DFT results

We ran HSE06 on a film, in (10-11) orientation, of rubidium hexachlorohafnate (Rb2HfCl6) (thickness ≈ 12 Å, indexed as {111} in the underlying cubic cell, K substituted for the outermost Rb) (remark: doubtful: the cells may differ in a second way, such as a distortion that only some of them made, so their differences needn't come from the stated change) and found that its ionization energy is 8.21 eV.

We ran GGA-PBEsol on Mg2HgZnSe4 (100) in I-42m, tetragonal (thickness t = 11.9 Å) and found that its mean NN distance is 2.539 Å, its film thickness (nucleus to nucleus) is 11.84 Å and its shortest interatomic contact is 2.422 Å.

We ran HSE06 on IrCo4 in I4/mmm, tetragonal and found that its D(E) averaged from about 0.2 eV below to about 0.2 eV above EF is 0.412 states/eV per atom, its spin polarization ratio near the Fermi energy is -38.57 % and its maximum site-projected spin moment is 2.104 μ_B.

We ran HSE12 on Pd8InAl2 in C2/m, monoclinic and found that its calculated E_gap is 0.00 eV.

When a neutral Mo vacancy (14-fold site) in Nb3WMo4 in P4/mmm (32-atom cell, from the pure elements) is calculated with HSE06 (remark: doubtful: it includes the strain energy of another functional's geometry), the formation energy is 4.25 eV.

When fluorite-type PtAl2 in Fm-3m is calculated with GGA-PBEsol, the D(E) averaged from about 0.2 eV below to about 0.2 eV above EF is 0.395 states/eV per atom and the mean Fermi velocity ⟨vF⟩ is 9.903 10⁵ m/s.

We ran OFR2 on GdCu2In in Fm-3m, cubic and found that its total magnetic moment per atom is 1.76 Bohr magnetons per atom.

We ran TASK on a 2D sheet of platinum(IV) sulfide (PtS2) and found that its electron affinity (EA) is 4.36 eV.

When YLuS3 in Cmcm, orthorhombic is calculated with LDA, the calculated E_gap is 0.42 eV.

When TiVAl2 in I4/mmm is calculated with MVS, the D(E) averaged from about 0.2 eV below to about 0.2 eV above EF is 0.604 states/eV per atom and the mean Fermi velocity ⟨vF⟩ is 3.687 10⁵ m/s.

We ran r2SCAN+rVV10 on Ru2CoCuAl2 (110) in P4/mmm, tetragonal (thickness t = 8.2 Å) and found that its E_surf is 2.51 J/m2.

When a 2D sheet of LaPtI is calculated with r2SCAN+D3(BJ), the ionization energy is 5.36 eV.

When HfTiCu3 (100) in P4/nmm, tetragonal (thickness t = 6.3 Å) is calculated with GGA-PBEsol, the D(E) averaged from about 0.2 eV below to about 0.2 eV above EF is 0.876 states/eV per atom.

We ran r2SCAN+D3(BJ) on Ca2MgTe3 in Immm, orthorhombic and found that its formation energy is -1.60 eV/atom.

When Ti2VSi2 (100) in P4/mbm, tetragonal (thickness t = 12.9 Å) is calculated with GGA-PBEsol, the D(E) averaged from about 0.2 eV below to about 0.2 eV above EF is 0.692 states/eV per atom, the spin polarization ratio near the Fermi energy is -7.78 % and the maximum site-projected spin moment is 1.006 μ_B.

We ran v2-sregTM on HfCuZn in P-6m2, hexagonal and found that its D(E) averaged from about 0.4 eV below to about 0.4 eV above EF is 0.741 states/eV per atom.